MFM capacitor at V = 0 (film: Pca21 Hf0.5Zr0.5O2 (111), both electrodes: Ru (0001)), 6 cation planes thick, ordered alloy, hcp Ru strained to fit the film, abrupt single-domain model, polarization counted from cubic fluorite, with 1/2 O removed and 1/2 N added for each outermost cation at its top interface, polarized away from the top interface by r2SCAN+rVV10 (remark: not checked against measurements; includes any change in the interface's reconstruction) → energy change from the stoichiometric interface (relative to O2 and N2 at 0 K, uncorrected) 2.38 eV per O replaced